{"formula": "monoclinic Au2 In3 La2", "sg": "C2/m", "xc": "r2SCAN", "plasma frequency [eV]": 3.61, "rms Fermi velocity [×10⁵ m/s]": 4.30, "resistivity times mean free path [×10⁻¹⁶ Ω m²]": 18.2, "lowest plasma frequency [eV]": 3.34, "highest plasma frequency [eV]": 4.02, "resistivity times mean free path along best axis [×10⁻¹⁶ Ω m²]": 15.5}